Simulation summary

Task: estimate the r²SCAN+rVV10 result for the reaction GeH3CH3(g) → GeH2CH3* + H* (dissociative adsorption) at two neighbouring rebonded atoms at a step's foot (bare Si and bare Si) on 2×1-reconstructed Si(001) with rebonded SB steps, otherwise H-terminated (surface cell area 4.73 nm²) (remark: not checked against measurements).
Answer: pre-reaction adsorption energy, negative when bound -0.39 eV and reaction energy relative to the separated reactants -2.68 eV

Task: estimate the RPBE//r²SCAN+rVV10 result for the etch step (*O)3Si(SH) + HCl(g) → (*O)3SiCl + H2S(g) (HCl replacing SH) on α-cristobalite SiO$_{2}$(101) slab terminated by 4.9 single Si–OH groups per nm² of surface (1.63 nm² supercell) (remark: not checked against measurements).
Answer: initial-state adsorption energy E$_{ad}$ (negative for binding) -0.17 eV, E$_{rxn}$ (non-interacting products minus non-interacting reactants) -0.35 eV, energy change on forming the adsorbed products from the separated reactants -0.49 eV and desorption energy E$_{des}$ of the volatile product 0.14 eV

Q: What does HSE06-D3(BJ)//r²SCAN+rVV10 with a ωB97M-V cluster correction give for the etch step (*N)ZrF3 + HF(g) → *NH + ZrF4(g) (HF breaking the last Zr-N back bond; once the site has reacted with 2 HF; Zr in place of the reacting Si atom; the site also has a dative bond to *NH2) on β-Si3N4(0001) with 6.0 NH2 and 6.0 NH per nm² (1.50 nm² cell) (remark: not checked against measurements; a lower adsorbed state, with the proton already passed, may exist)?
A: The initial-state adsorption energy E$_{ad}$ (negative for binding) is -0.64 eV.

Task: estimate the RPBE//r²SCAN+rVV10 result for the reaction O-H* + SiMe3(NMe2) → O-SiMe3* + HNMe2 (first ligand exchange) on amorphous Al$_{2}$O$_{3}$ with 7.2×10¹⁴ OH/cm² (surface cell area 1.11 nm²) (remark: not checked against measurements; one patch of a glass that a learned potential made).
Answer: pre-reaction adsorption energy, negative when bound 0.48 eV, reaction energy with both reactants and products at infinite separation -0.51 eV, energy of reaction from isolated reactants to isolated products, at the best site identified -0.68 eV, pre-desorption reaction energy, from separated reactants to adsorbed products -0.51 eV and energy of desorption of the gaseous product 0.00 eV